formula & space group & theory & formation energy [eV per atom] \\
\hline
orthorhombic SrRu$_{2}$C$_{2}$ & No. 70 & r²SCAN & -0.07 \\